Formula, Symmetry, Method, Result
IrInGe, Pnma, r2SCAN meta-GGA, lightness (L*) 75; a* -2; CIELAB yellow-blue coordinate b* 2; C*ab 3
Li2 Mg1 Np1 S4, P2/m, r2SCAN meta-GGA, Np 6d orbital occupancy per atom 2.4; Np 5f orbital occupancy per atom 3.9; VBM-referenced center of mass of the occupied Np 5f partial DOS -0.80 eV; S 3p orbital occupancy per atom 4.9; VBM-referenced center of mass of the occupied S 3p partial DOS -2.23 eV
Cr1 F6 Mn1 Rb1, P312, r2SCAN+U, in-plane electron effective mass m*ab 15 m₀; me*[001] 17 m₀
B2 Ir2 La1, Fddd, r2SCAN meta-GGA, V/N 15.3 Å^3/atom